{"compound": "tantalum nitride (TaN)", "space_group": "P-6m2, hexagonal", "system": "fixed VN cell", "method": "DFT (PBE)", "mean distance to the nearest neighbour [Å]": 2.064, "mean distance from the Ta site to its 6 nearest neighbours [Å]": 2.064}
{"compound": "K5CuSb2", "space_group": "R-3m", "system": "+2.4% biaxial strain in the (0001) plane, other dimensions held", "method": "DFT (PBEsol)", "mean distance to the nearest neighbour [Å]": 3.185, "shortest distance from Cu to its first shell of neighbours [Å]": 2.471, "longest distance from Cu to its first shell of neighbours [Å]": 2.471}
{"compound": "Sr2NiMoO6", "space_group": "I4/m", "system": "+3% uniaxial strain along [100], other dimensions held", "method": "r2SCAN meta-GGA", "mean distance to the nearest neighbour [Å]": 2.080, "shortest distance from Sr to its first shell of neighbours [Å]": 2.640, "longest distance from Sr to its first shell of neighbours [Å]": 2.988}
{"compound": "ordered SnS1.75Te0.25", "space_group": "P3m1, trigonal", "system": "(0001) plane strained biaxially by +3%, remaining dimensions unchanged", "method": "r2SCAN+D3(BJ)", "mean distance to the nearest neighbour [Å]": 2.640, "shortest distance from Te to its first shell of neighbours [Å]": 2.904, "longest distance from Te to its first shell of neighbours [Å]": 2.904}
{"compound": "molybdenum tin selenide (Mo3SnSe8)", "system": "sheet", "method": "PBE+D3(BJ)", "mean distance to the nearest neighbour [Å]": 2.581, "height between the outermost atoms [Å]": 10.33, "lattice constant a [Å]": 3.336, "lattice constant b [Å]": 5.931, "mean distance from the Se site to its first shell of neighbours [Å]": 2.725}
{"compound": "ordered Sn0.5Ge0.25Si0.25O2", "space_group": "Cmm2, orthorhombic", "system": "(001) plane strained biaxially by +2%, remaining dimensions unchanged", "method": "DFT (PBE)", "mean distance to the nearest neighbour [Å]": 1.904, "shortest distance from O to its first shell of neighbours [Å]": 1.814, "longest distance from O to its first shell of neighbours [Å]": 2.092}
{"compound": "ordered Sn0.5Si0.5O2", "space_group": "P-421m, tetragonal", "system": "fixed SnGeO4 cell", "method": "r2SCAN meta-GGA", "mean distance to the nearest neighbour [Å]": 1.869, "mean distance from the Si site to its 6 nearest neighbours [Å]": 1.872}
{"compound": "C14 Fe2Ti", "system": "(0001) plane strained biaxially by -4.5%, remaining dimensions unchanged", "method": "DFT (PBEsol)", "mean distance to the nearest neighbour [Å]": 2.345, "shortest distance from Ti to its first shell of neighbours [Å]": 2.618, "longest distance from Ti to its first shell of neighbours [Å]": 2.803}
{"compound": "ordered ScGa0.5Al0.5O3", "space_group": "R3, rhombohedral", "system": "(0001) plane strained biaxially by +3%, remaining dimensions unchanged", "method": "DFT (PBEsol)", "mean distance to the nearest neighbour [Å]": 1.992, "shortest distance from Al to its first shell of neighbours [Å]": 1.943, "longest distance from Al to its first shell of neighbours [Å]": 2.021}
{"compound": "tungsten sulfide (WS2)", "system": "sheet, biaxial in-plane strain ε = -2%", "method": "DFT (PBE)", "mean distance to the nearest neighbour [Å]": 2.407, "height between the outermost atoms [Å]": 3.189, "shortest distance from W to its first shell of neighbours [Å]": 2.407, "longest distance from W to its first shell of neighbours [Å]": 2.407}
{"compound": "NaBiSe2", "space_group": "R-3m", "system": "on the lattice of AgBiSe2", "method": "DFT (PBEsol)", "mean distance to the nearest neighbour [Å]": 2.867, "mean distance from the Na site to its 6 nearest neighbours [Å]": 2.858}
{"compound": "ordered PbS0.125Se0.875", "space_group": "Amm2, orthorhombic", "system": "+2% strain along [100], no Poisson relaxation", "method": "rev-vdW-DF2", "mean distance to the nearest neighbour [Å]": 3.039, "shortest distance from S to its first shell of neighbours [Å]": 2.944, "longest distance from S to its first shell of neighbours [Å]": 3.196}
{"compound": "antiperovskite ZnNi3N", "system": "fixed Ni3ZnC cell", "method": "DFT (PBE)", "mean distance to the nearest neighbour [Å]": 2.042, "mean distance from the N site to its 6 nearest neighbours [Å]": 1.885}
{"compound": "Al3P2As", "space_group": "P3m1", "system": "+1% uniaxial strain along [0001], other dimensions held", "method": "DFT (PBE)", "mean distance to the nearest neighbour [Å]": 2.417, "shortest distance from P to its first shell of neighbours [Å]": 2.407, "longest distance from P to its first shell of neighbours [Å]": 2.411}
{"compound": "niobium oxide (Nb2O5)", "space_group": "Pmmn, orthorhombic", "method": "r2SCAN meta-GGA", "remark": "doubtful", "mean distance to the nearest neighbour [Å]": 1.855}
{"compound": "zirconium selenide (ZrSe3)", "system": "sheet, biaxial in-plane strain ε = -0.8%", "method": "DFT (PBEsol)", "mean distance to the nearest neighbour [Å]": 2.551, "height between the outermost atoms [Å]": 6.193, "shortest distance from Zr to its first shell of neighbours [Å]": 2.723, "longest distance from Zr to its first shell of neighbours [Å]": 2.826}
{"compound": "Al2In3BN6", "space_group": "P31m, trigonal", "system": "+1% strain along [0001], no Poisson relaxation", "method": "DFT (PBE)", "mean distance to the nearest neighbour [Å]": 1.837, "shortest distance from Al to its first shell of neighbours [Å]": 1.857, "longest distance from Al to its first shell of neighbours [Å]": 2.060}
{"compound": "intermetallic Fe4Co3Pd", "space_group": "Im-3m, cubic", "system": "fixed Fe4Co3Ni cell", "method": "DFT (PBEsol)", "mean distance to the nearest neighbour [Å]": 2.425, "mean distance from the Pd site to its 8 nearest neighbours [Å]": 2.425}
{"compound": "wurtzite HgS", "space_group": "P63mc", "system": "-3.6% uniaxial strain along [11-20], other dimensions held", "method": "DFT (PBE)", "mean distance to the nearest neighbour [Å]": 2.566, "shortest distance from S to its first shell of neighbours [Å]": 2.566, "longest distance from S to its first shell of neighbours [Å]": 2.572}
{"compound": "YAu2", "space_group": "I4/mmm", "system": "on the lattice of ScAu2", "method": "DFT (PBEsol)", "mean distance to the nearest neighbour [Å]": 2.869, "mean distance from the Y site to its 10 nearest neighbours [Å]": 2.880}
{"compound": "titanium tantalum carbide (TiTaC2)", "space_group": "Pmmn, orthorhombic", "system": "+2.4% strain along [100], no Poisson relaxation", "method": "r2SCAN meta-GGA", "mean distance to the nearest neighbour [Å]": 2.203, "shortest distance from Ta to its first shell of neighbours [Å]": 2.203, "longest distance from Ta to its first shell of neighbours [Å]": 2.252}
{"compound": "Nb4AlN5", "space_group": "C2/m", "system": "-3% biaxial strain in the (100) plane, other dimensions held", "method": "r2SCAN meta-GGA", "mean distance to the nearest neighbour [Å]": 2.051, "shortest distance from Al to its first shell of neighbours [Å]": 1.935, "longest distance from Al to its first shell of neighbours [Å]": 2.022}
{"compound": "SnSSe", "space_group": "Cm, monoclinic", "system": "(001) plane strained biaxially by +1.6%, remaining dimensions unchanged", "method": "PBE+D3(BJ)", "mean distance to the nearest neighbour [Å]": 2.655, "shortest distance from S to its first shell of neighbours [Å]": 2.612, "longest distance from S to its first shell of neighbours [Å]": 2.639}
{"compound": "nickel indium antimonide (Ni2InSb)", "space_group": "Pmn21, orthorhombic", "system": "+5.4% [001]/[010] shear strain", "method": "DFT (PBEsol)", "mean distance to the nearest neighbour [Å]": 2.557, "shortest distance from In to its first shell of neighbours [Å]": 2.603, "longest distance from In to its first shell of neighbours [Å]": 2.916}